Computed values

| compound | case | theory | remark | result |
|---|---|---|---|---|
| sandwich of non-crystalline Ta$_{2}$O$_{5}$ between TiN(001) slabs (oxygen content raised by 5.2 atoms per nm²) | added C atom (bonded to 1 N at 1.39 Å and 4 Ti at 2.15 to 2.25 Å; in the electrode's outer plane) at C on O's site (in the electrode's outer plane) in a stack | PBEsol ΔSCF on r2SCAN geometries | atoms' shifts narrowly missed their lab check; one small model of the interface; includes a wider rearrangement of the stack; atoms move off their sites; the oxide's binding energies are probably too high | core-level C 1s binding energy (from the Fermi level, calibrated to one measured line) 283.81 eV |
| hydroxyl-covered monoclinic HfO$_{2}$($\bar{1}$11) with OH densities of 2.3 nm⁻² (terminal) and 2.3 nm⁻² (bridging) | C atom (bonded to 3 H and F) of intact adsorbed CH3F, θ = 0.76 nm⁻² | PBEsol ΔSCF on r2SCAN+rVV10 geometries | its lab check passed, but had no case like this; less sure, as electrons probably drifted into a level that the hole pulls down | core-level C 1s binding energy (from the vacuum level of the adsorbate-free surface, calibrated to one measured line) 292.33 eV |
| bare (0001)-oriented ruthenium surface | C atom (bonded to H, O and 2 C; C-O 1.42 Å, C-C 1.52 Å) of intact adsorbed Hf(OiPr)4, θ = 0.63 nm⁻² | r2SCAN ΔSCF on r2SCAN+rVV10 geometries | its lab check passed, but had no case like this; a charge-transfer final state, so the main line may lie higher | core-level C 1s binding energy (from the Fermi level, calibrated to one measured line) 286.39 eV |
| bare bixbyite In2O3(111) | C atom (bonded to O and 2 C, and to O of the surface) of intact adsorbed hexafluoroacetylacetone (enol), coverage 0.56 per nm² | r2SCAN ΔSCF on r2SCAN+rVV10 geometries | its lab check passed, but had no case like this | core-level C 1s binding energy (from the vacuum level of the adsorbate-free surface, calibrated to one measured line) 293.58 eV |
| bare (100)-oriented copper surface | C atom (in CH3In; bonded to 3 H and In) of reacted InMe3 (split into CH3In (on Cu) and 2 × CH3 (on Cu)), θ = 0.99 nm⁻² | PBEsol ΔSCF on r2SCAN+rVV10 geometries | its lab check passed, but had no case like this; other products may be lower; a charge-transfer final state, so the main line may lie higher | core-level C 1s binding energy (from the Fermi level, calibrated to one measured line) 283.95 eV |
| clean NiSi(010) surface (indexed in Pnma with b as the shortest axis) | C atom (in C4H9S; bonded to 2 H and 2 C; one of 2 alike) of reacted BuSH (split into C4H9S (on Si) and H (on Si)), θ = 0.89 nm⁻² | RPBE ΔSCF on r2SCAN+rVV10 geometries | its lab check passed, but had no case like this; the thin slab distorts; the surface is metastable, as it has a lower form; other products may be lower; the hole is probably overscreened in this small cell | core-level C 1s binding energy (from the Fermi level, calibrated to one measured line) 285.04 eV |
| (111) surface of iridium with 25% of its fcc hollows occupied by oxygen in a 2×2 superstructure | C atom (bonded to 3 H and N; C-N 1.48 Å; one of 2 alike) of intact adsorbed AlH3(NMe3), θ = 0.98 nm⁻² | PBEsol ΔSCF on r2SCAN+rVV10 geometries | its lab check passed, but had no case like this; at best metastable, as a reacted form is lower | core-level C 1s binding energy (from the Fermi level, calibrated to one measured line) 284.86 eV |
| hydroxylated monoclinic ZrO$_{2}$($\bar{1}$11) surface (4.5 bridging OH/nm²) | C atom (bonded to N and 3 C; one of 2 alike) of intact adsorbed SiH2(NHtBu)2, θ = 0.75 nm⁻² | HSE06 ΔSCF on r2SCAN+rVV10 geometries | its lab check passed, but had no case like this; a bond of the surface opens | core-level C 1s binding energy (from the vacuum level of the adsorbate-free surface, calibrated to one measured line) 290.69 eV |
| bare (0001)-oriented titanium surface | C atom (in C5H7O; bonded to 3 H and C; one of 2 alike) of reacted acetylacetone (enol) (split into C5H7O (on Ti), O (on Ti) and H (on Ti)), θ = 0.84 nm⁻² | PBEsol ΔSCF on r2SCAN+rVV10 geometries | its lab check passed, but had no case like this; other products may be lower | core-level C 1s binding energy (from the Fermi level, calibrated to one measured line) 284.81 eV |
| bare C54-TiSi2(001) | C atom (bonded to H, 2 C and Hf, and to Ti of the surface) of intact adsorbed HfCp(NMe2)3, coverage 0.64 per nm² | r2SCAN ΔSCF on r2SCAN+rVV10 geometries | its lab check passed, but had no case like this; the thin slab distorts; the surface is metastable, as it has a lower form; partly dissociated, with a bond stretched by over 18%; at best metastable, as a reacted form is lower | core-level C 1s binding energy (from the Fermi level, calibrated to one measured line) 284.33 eV |
| OH/H$_{2}$O-terminated GaN(0001) (3:1, one adsorbate on each top Ga atom) | C atom (in C5H16NSi, which has no bond to the surface; bonded to 3 H and Si; C-Si 1.85 Å; one of 2 alike) of reacted SiMe3(NMe2) (turned into C5H16NSi (with H from the slab, with no bond to the surface)), θ = 0.95 nm⁻² | r2SCAN ΔSCF on r2SCAN+rVV10 geometries | its lab check passed, but had no case like this; the slab has an unscreened polarization field; the surface is metastable, as it has a lower form; the slab's own field lowers the top's lines by roughly 0.2 eV against the substrate's; other products may be lower | core-level C 1s binding energy (from the vacuum level of the adsorbate-free surface, calibrated to one measured line) 290.00 eV |
| InGaZnO$_{4}$ (amorphous, 6.9 surface OH per nm²) | C atom (in C4H12N2Zr; bonded to 3 H and N; one of 4 alike) of the adsorbed product of the step O-H* + O-Zr(NMe2)3* → (O)2Zr(NMe2)2* + HNMe2 (earlier: Zr(NMe2)4 binds at O-H and loses NMe2 as HNMe2), θ = 0.86 nm⁻² | PBEsol ΔSCF on r2SCAN+rVV10 geometries | its lab check passed, but had no case like this; one small patch, and a learned potential made the glass; the surface is metastable, as it has a lower form; the product may have lower forms | core-level C 1s binding energy (from the vacuum level of the adsorbate-free surface, calibrated to one measured line) 290.01 eV |